Compound; Symmetry; Case; Functional; Remark; Result; experimental value
MoSiC2; P-4m2; at 2.5 GPa; TPSS; -; "N(E) within ~0.2 eV of EF 0.711 states/eV per atom; Fermi velocity averaged over the Fermi surface 3.759 10⁵ m/s"; -
MoS3; Pnma; +1.2% biaxial strain in the (001) plane; non-SCC DFTB+LJ (tight binding); doubtful; electron band mass 2.43 m₀; -
C5H9Br4Hg2NO2; P1; on the lattice of C5H9Cl4Hg2NO2; r2SCAN+D3(BJ); -; electron band mass 0.83 m₀; -
TaNi7; Fm-3m; uniaxially strained by -3% along [110]; r²SCAN; doubtful; "spin polarisation near the Fermi level -74.69 %; highest spin magnetic moment among all atomic sites 0.976 Bohr magnetons; E(ε) − E(0) 9.531 meV/atom; tension-positive uniaxial stress -9.304 GPa"; -
Pb2STe; C2/m; -; PBEsol; -; Debye characteristic temperature from elastic data 196.6 K; -
CsPbBr3; Cmcm; -; HSE06; -; "unit-cell parameter a 4.534 Å; b-axis length 15.35 Å; c-axis lattice parameter 11.47 Å; calculated density 4.824 g cm⁻³; mean NN distance 3.163 Å; shortest Pb–X distance (X in the first shell) 3.017 Å"; CsPbBr3 (orthorhombic, Pnma): density 4.87 g/cm³ (300 K)
C7H5IO2; P21; at 4.5 gigapascals; HSE06+D3(BJ); -; calculated band gap 2.52 eV; -
InB5P3As3; Cm; +1.5% shear deformation between [100] and [010]; PBEsol; -; "N(E) within ~0.4 eV of EF 0.119 states/eV per atom; E(ε) − E(0) 0.824 meV/atom; τ_shear 1.218 GPa"; -
PtNiCu3Al5; P4mm; -; HSE06; -; heat of formation -0.50 eV atom⁻¹; -
Co5Ru4Ni; P3m1; -; r²SCAN; -; "N(E) within ~0.2 eV of EF 0.933 states/eV per atom; spin polarisation near the Fermi level -14.22 %; highest spin magnetic moment among all atomic sites 1.956 Bohr magnetons"; -
Pt; -; uniaxially strained by -1.2% along [001]; PET-MAD-S 1.6 (machine-learned potential); -; "E(ε) − E(0) 0.274 meV/atom; tension-positive uniaxial stress -0.503 GPa"; -
PtNi2Si; I-4m2; -; r²SCAN; -; heat of formation -0.41 eV atom⁻¹; -